First-principles data

H:Si(001)-2×1, band of the Si-H stretch of SiH bonded to three Si (2 modes per cell) at the reacting site before the step BH3(g) + H* → BH2* + H2(g) (at a surface Si atom), 2.4 nm² cell by DFT (PBEsol) (remark: not checked against measurements) -> IR intensity per cell from the dynamic dipole normal to the surface 27 km/mol
low-cristobalite SiO₂(101) (single-silanol coverage: 4.9 nm⁻²), band of the bend of OH bonded to Si (mixed with the motion of the slab's own bonds; the higher in wavenumber of 2 such; one mode per cell) at the reacting site before the step O-H* + Si(nPr)Cl3 → O-SiCl3* + C3H8, 1.6 nm² cell by DFT (PBEsol) (remark: not checked against measurements; rough, from few k-points) -> sum of the two in-plane components of the infrared intensity per cell 100 km/mol